With r2SCAN+rVV10, we obtain for a free-standing (010) slab of monoclinic (P21/c) HfO2 with 5 cation layers (bare) (remark: not checked against measurements) a surface energy per unit area (mean of both faces) of 1.8 J m-2, an energy with respect to the bulk monoclinic (P21/c) phase of 590.5 meV per cation and a magnitude of the vacuum-level step across the film of 0.00 eV.
Calculations on the H-vacancy pair (H(i)–V(Si)) in low quartz (silica) (net spin 0 μB at charge -1 and 1 μB at charge -2) with DD-r2SCAN (remark: a lower electronic state was found; one charge is never the lowest (negative U); such values missed their lab check) yield a vertical optical ionization energy, electron to the conduction band, initial charge state -2 of 8.48 eV and a vertical emission energy for radiative capture of a hole by the defect in charge state -2 of 2.10 eV.